First-principles data

[optB88-vdW//r2SCAN+rVV10] bare TiN(100), reaction [C2H6N]* + Mo(CO)6 → [C2H6N]Mo(CO)5* + CO at a full inhibitor layer of bis(dimethylamino)dimethylsilane (bound by SiMe2(NMe2)2 → SiC4H12N* + C2H6N*; 1.1 per nm²), 1.78 nm² cell (remark: not checked against measurements; an unconfirmed saddle): apparent activation energy relative to the separated reactants = 1.36 eV, barrier height measured from the adsorbed state = 2.12 eV
[HSE06-D3(BJ)//r2SCAN+rVV10] hydroxylated monoclinic HfO2(-111), with 2.3 terminal OH and 2.3 bridging OH per nm², reaction O-H* + MoCl5 → O-MoCl4* + HCl at a full inhibitor layer of (dimethylamino)trimethylsilane (bound by SiMe3(NMe2) + H* → SiC3H9* + C2H7N; 3.1 per nm²), less one molecule per cell,, 1.31 nm² cell (remark: not checked against measurements; from a constrained structure, not a true saddle; the reference layer relaxed to a lower form): apparent activation energy relative to the separated reactants = -1.12 eV, barrier height measured from the adsorbed state = 0.54 eV, inhibitor-induced shift in transition-state energy (inhibited minus uninhibited surface, each at its best site) = 1.10 eV
[r2SCAN+rVV10] pristine Ru(0001), reaction Cu(hfac)2 → C10HCuF12O4* + H* (by C-H scission; Cu(hfac)2 = bis(hexafluoroacetylacetonato)copper), 1.57 nm² cell (remark: this method missed its lab check on barriers): apparent activation energy relative to the separated reactants = -3.97 eV
[r2SCAN+rVV10] pristine W(110), reaction [C6H5N]H* + Hf(NMe2)4 → [C6H5N]Hf(NMe2)3* + HNMe2 (Hf(NMe2)4 = tetrakis(dimethylamido)hafnium) at a full inhibitor layer of aniline (bound by aniline → C6H6N* + ½ H2; 2.7 per nm²), less one molecule per cell,, 1.48 nm² cell (remark: not checked against measurements): apparent activation energy relative to the separated reactants = -0.47 eV, barrier height measured from the adsorbed state = 0.61 eV, ΔE, separated reactants → adsorbed products = -1.17 eV, overall reaction energy, separated reactants to separated products = -1.25 eV
[rev-vdW-DF2//r2SCAN+rVV10] amorphous WO3 with 4.1 OH per nm² (a model of tungsten's native oxide), reaction O-[C6H11]* + HfCl4 → O-HfCl3* + [C6H11]Cl at a full inhibitor layer of 3-hexyne (bound by hexyne + H* → C6H11*; 2.7 per nm²), less one molecule per cell,, 1.46 nm² cell (remark: not checked against measurements; from a constrained structure, not a true saddle; its electronic state is in doubt; one patch of a glass that a learned potential made; other bonds change too): apparent activation energy relative to the separated reactants = 1.90 eV, barrier height measured from the adsorbed state = 2.64 eV
[HSE06-D3(BJ)//r2SCAN+rVV10] a-SiO2 slab with 4.1 surface OH per nm², reaction O-H* + Ru(EtCp)2 → O-Ru(EtCp)* + EtCpH (Ru(EtCp)2 = bis(ethylcyclopentadienyl)ruthenium) at a full inhibitor layer of (tert-butyl)(dimethylamino)dimethylsilane (bound by SiMe2(tBu)(NMe2) + H* → SiC6H15* + C2H7N; 2.1 per nm²), less one molecule per cell,, 1.45 nm² cell (remark: not checked against measurements; a higher saddle may lie on the way; an unconfirmed saddle; one patch of a glass that a learned potential made; the slab has a lower form): apparent activation energy relative to the separated reactants = 1.74 eV, barrier height measured from the adsorbed state = 2.73 eV
[r2SCAN+rVV10] pristine Cu(111), reaction [C4H9S]* + TiBr4 → Br* + [C4H9S]TiBr3 at a full inhibitor layer of butanethiol (bound by BuSH → C4H9S* + ½ H2; 6.1 per nm²), less one molecule per cell,, 1.48 nm² cell (remark: not checked against measurements; the top may be a constrained point on the way into the layer): apparent activation energy relative to the separated reactants = 0.20 eV
[r2SCAN+rVV10] bare Co(0001), reaction [C4H10O3P]* + Ru(tmm)(CO)3 → [C4H10O3P]Ru(tmm)(CO)2* + CO (Ru(tmm)(CO)3 = tricarbonyl(trimethylenemethane)ruthenium) at a full inhibitor layer of butylphosphonic acid (bound by BuPO3H2 → PC4H10O3* + ½ H2; 5.4 per nm²), less one molecule per cell,, 1.47 nm² cell (remark: not checked against measurements; an unconfirmed saddle; the top may be a constrained point on the way into the layer): apparent activation energy relative to the separated reactants = 2.79 eV, barrier height measured from the adsorbed state = 3.34 eV
[r2SCAN+rVV10] disordered RuO2 layer on Ru(0001), with 3.8 OH per nm² (a model of ruthenium's native oxide), reaction O-H* + HfCp(OMe)3 → O-Hf(OMe)3* + CpH (HfCp(OMe)3 = (cyclopentadienyl)trimethoxohafnium), 1.57 nm² cell (remark: this method missed its lab check on barriers; one patch of a glass that a learned potential made): apparent activation energy relative to the separated reactants = -1.09 eV
[optB88-vdW//r2SCAN+rVV10] amorphous Si3N4 with 4.3 NH2 and 4.3 NH per nm², reaction [C6H12BO2]* + Ru(tmm)(CO)3 → [C6H12BO2]Ru(tmm)(CO)2* + CO (Ru(tmm)(CO)3 = tricarbonyl(trimethylenemethane)ruthenium) at a full inhibitor layer of pinacolborane (bound by HBpin + H* → BC6H12O2* + H2; 1.7 per nm²), 1.16 nm² cell (remark: not checked against measurements; its edge-sharing tetrahedra may be unusually reactive; one patch of a glass that a learned potential made; the slab has a lower form): apparent activation energy relative to the separated reactants = 1.28 eV, barrier height measured from the adsorbed state = 2.04 eV, ΔE, separated reactants → adsorbed products = 0.99 eV, overall reaction energy, separated reactants to separated products = 1.00 eV
[r2SCAN+rVV10] native oxide of Co metal (wurtzite CoO(0001) model, 5.7 bridging OH groups per nm²), reaction [C4H9O3P]* + Hf(NMe2)4 → NMe2* + [C4H9O3P]Hf(NMe2)3* (Hf(NMe2)4 = tetrakis(dimethylamido)hafnium) at a full inhibitor layer of butylphosphonic acid (bound by BuPO3H2 → PC4H10O3* + H*; 2.8 per nm²), less one molecule per cell,, 1.40 nm² cell (remark: not checked against measurements; from a constrained structure, not a true saddle): apparent activation energy relative to the separated reactants = -0.26 eV
[ωB97M-V//r2SCAN+rVV10] a-InGaZnO4 slab with 6.9 surface OH per nm², reaction O-H* + Hf(OtBu)4 → O-Hf(OtBu)3* + tBuOH (Hf(OtBu)4 = tetrakis(tert-butoxo)hafnium), 2.33 nm² cell (remark: r2SCAN+rVV10 missed its lab check on barriers; one patch of a glass that a learned potential made; the slab has a lower form): apparent activation energy relative to the separated reactants = -2.54 eV
[rev-vdW-DF2//r2SCAN+rVV10] amorphous MoO3 with 4.1 OH/nm² (model of the native oxide on Mo), reaction O-[C4H12NSi]* + Ru(EtCp)2 → O-Ru(EtCp)* + [C4H12NSi]EtCp (Ru(EtCp)2 = bis(ethylcyclopentadienyl)ruthenium) at a full inhibitor layer of bis(dimethylamino)dimethylsilane (bound by SiMe2(NMe2)2 + H* → SiC4H12N* + C2H7N; 2.0 per nm²), less one molecule per cell,, 1.46 nm² cell (remark: not checked against measurements; from a constrained structure, not a true saddle; its electronic state is in doubt; one patch of a glass that a learned potential made): apparent activation energy relative to the separated reactants = 2.49 eV
[r2SCAN+rVV10] bare Mo(110), reaction Al(iBu)3 → Al(iBu)2* + iBu* (Al(iBu)3 = triisobutylaluminium) at a full inhibitor layer of butanethiol (bound by BuSH → C4H9S* + ½ H2; 5.9 per nm²), less one molecule per cell,, 1.54 nm² cell (remark: not checked against measurements; a surface atom is drawn up, over an unknown barrier; from a constrained structure, not a true saddle): apparent activation energy relative to the separated reactants = 5.35 eV, barrier height measured from the adsorbed state = 6.00 eV, inhibitor-induced shift in transition-state energy (inhibited minus uninhibited surface, each at its best site) = 8.27 eV
[HSE06-D3(BJ)//r2SCAN+rVV10] hydroxyl-covered hexagonal La2O3(0001) (OH coverage 10.0 nm⁻²), reaction Ru(tmm)(CO)3 → Ru(tmm)(CO)2* + CO (Ru(tmm)(CO)3 = tricarbonyl(trimethylenemethane)ruthenium), 1.20 nm² cell (remark: r2SCAN+rVV10 missed its lab check on barriers; a lower path may exist; other bonds change too; the slab has a lower form; the surface has many forms, and lower ones may exist): apparent activation energy relative to the separated reactants = 0.65 eV